Calculated properties

SrAgCu (P-6m2, no. 187), (11-20) facet, 8.9 Å film; PBEsol; specific surface energy: 0.88 J m⁻²
FePd2Ni6 (C2/m), (010) surface, 3.6 Å film; PBEsol; specific surface energy: 2.37 J m⁻²